Calculated properties

Crystal & Symmetry & Theory & Calculated electronic band gap [eV] \\
\hline
Al4N2PAs & R3m & r2SCAN+SOC & 0.0 \\
Ca4N2HI & R-3m & HISS & 3.4 \\